Simulation summary

formula, symmetry, system, functional, remark, result
"amorphous multicomponent oxide with In, Ga and Zn cations in a mole ratio of 1:4:1", -, "O atom (neighbours Ga at 1.84 Å (which has 4 O), Zn at 1.88 Å (4 O), Ga at 1.93 Å (5 O)), defect-free, quenched sample 4", LAK ΔSCF on r2SCAN geometries, not checked against measurements; a learned potential made the glass, "O 1s chemical shift in binding energy, referenced to the average of all O sites in the defect-free film -0.15 eV"
"MgZnO2:In (space group Pmc2₁) with In substituting 6.25% of Zn, [In_Zn] = 1.3×10²¹ cm⁻³", -, "ordered alloy, periodic array of neutral dopants, at the undoped r2SCAN lattice, no spin-orbit coupling", r2SCAN meta-GGA, not checked against measurements, electron Fermi energy (E_F − E_c) with the donors replaced by host atoms and their electrons compensated by jellium 1.101 eV
"amorphous multicomponent oxide with In, Ga and Zn cations in a mole ratio of 1:3:6", -, "Zn atom (bonded to 4 O; to 5 O without the defect; 2.61 Å from the defect) at an O vacancy with one H 2.3 Å away (charge -1; as H on metal; the missing O was bonded to 1 Ga and 3 Zn; the metals nearest to the vacant site are Ga at 1.5 Å, Zn at 1.7 Å, Zn at 1.7 Å, Zn at 2.6 Å and In at 3.4 Å)", r2SCAN meta-GGA, "such values missed their lab check; a learned potential made the glass; metals trap two of the electrons, and in HSE06 such forms are almost never as stable as charge +1", ⁶⁷Zn quadrupolar coupling constant C_Q 16.8 MHz; electric-field-gradient (EFG) asymmetry η 0.39
TiF4* → TiF3* + F* elementary reaction on Al-terminated Al3Ti ((110) facet) with an F precoverage of 15.0 per nm², -, 1.4 nm² cell, r2SCAN+rVV10//rev-vdW-DF2, "the same calculation in rev-vdW-DF2 missed its lab check on clean surfaces' barriers; the layer has a lower arrangement that the search missed; the surface itself rearranges; the layer rearranges into a higher form than its reference, and a lower one may exist; may include a further rebuilding of the surface; a lower path, on which other bonds change too, may exist; only an estimate, as no saddle converged", transition-state energy referenced to the vapor-phase reactant 2.14 eV
α-cristobalite SiO2(101) with 4.9 single silanols per nm², -, "band of the Ge-O stretch of OH bonded to Ge (mixed with the torsion of OH bonded to Ge; one mode per cell) at the reacting site after the step Ge-O-H* + HfCl4 → Ge-O-HfCl3* + HCl (earlier: GeCl4 binds at O-H and loses Cl as HCl, then H2O replaces the grafted group's Cl with OH, releasing HCl (three times)), 1.6 nm² cell", rev-vdW-DF2, the product may have lower forms, average bond length for the stretching mode 1.749 angstrom
"amorphous multicomponent oxide with In, Ga and Zn cations in a mole ratio of 1:3:2", -, "Ga atom (neighbours O at 1.78, 1.82, 1.87 and 1.95 Å; nearest metal Ga at 2.75 Å; 2.37 Å from the defect) at an O vacancy (charge +2; the missing O was bonded to 1 In and 2 Ga; nearest metals Ga at 2.4 Å, In at 2.5 Å, Ga at 2.5 Å, Zn at 2.9 Å and Zn at 3.3 Å)", HSE06 ΔSCF on r2SCAN geometries, "not checked against measurements; a learned potential made the glass; without the cell's charged background, about 0.2 eV higher per unit of positive charge", "Ga 2p chemical shift in binding energy, referenced to the average of all Ga sites in the defect-free film 0.49 eV"
alpha-Al2O3, R-3c, "C on O's site next to Zr on Al's site, charge 0, spin 1/2, about C1 symmetry, nucleus: C with 3 Al at 1.92 to 2.01 Å and 1 Zr at 2.04 Å, part of the defect and with the most spin", r2SCAN on HSE06 geometries, -, integrated spin magnetization in the atom's Voronoi volume 0.733 electrons
zincblende zinc monosulfide, F-43m, "migration of the Na interstitial, path: the lowest for long-range travel, charge +1", r2SCAN meta-GGA, not checked against measurements, "migration energy barrier 0.98 eV; migration volume (positive if pressure raises the barrier) 8.1 Å3; strain derivative of the migration barrier for biaxial strain in the (001) plane (tensile positive), minimum over orientations -50 meV/%; biaxial strain sensitivity of the activation energy for migration, (001) plane, tension positive, signed maximum over orientations -20 meV/%; minimum strain derivative of the migration barrier over orientations, uniaxial stress along [110] (tensile strain positive) -67 meV/%; upper limit over orientations of the slope of hopping barrier versus tensile strain, uniaxial loading along [110] 20 meV/%"
Me2NH/Cu(110) (clean surface), -, "coverage 0.93 per nm², intact", r2SCAN+rVV10, -, "E_def,surf 0.04 eV; E(adsorbate in adsorbed geometry) − E(relaxed free adsorbate) 0.02 eV; interaction energy (E_int) of the distorted fragments, adsorbate and surface -1.36 eV; non-local van der Waals contribution to the adsorption energy -0.31 eV"
InAlP2, P-4m2, Ir-for-In substitution (Ir_In), r2SCAN with HSE06 band edges, -, 0–0 transition energy for hole capture starting from charge state -1 1.38 eV; Franck–Condon shift for hole capture at charge -1 0.14 eV; mean phonon energy of the q → q + 1 hole-capture transition with q = -1 36 meV; lower limit of the Huang-Rhys parameter for hole capture at q = -1 4.1; classical energy barrier for hole capture by multiphonon emission at charge -1 2.65 eV; emission FWHM at 300 K for hole capture in charge state -1 0.22 eV
vacant Si site near the boundary between Si3N4 and a Si(001) substrate, -, "9.3 Å into the Si from interface 1, at a site bonded to 4 Si, Fermi level at the VBM of Si, against Si", HISS, one site in one model; not checked against measurements, defect formation energy in charge state +2 4.16 eV; defect formation energy in charge state +1 4.13 eV
"substitutionally Br-doped w-CdS (P6₃mc), Br_S at 2.78% site fraction of the S sublattice, 5.5×10²⁰ cm⁻³", -, "periodic array of neutral dopants, at the undoped r2SCAN+rVV10 lattice", r2SCAN meta-GGA, not checked against measurements, "shift of the Fermi level relative to the conduction band edge due to spin-orbit coupling (rigid-band undoped host, same electron count) 0.000 eV"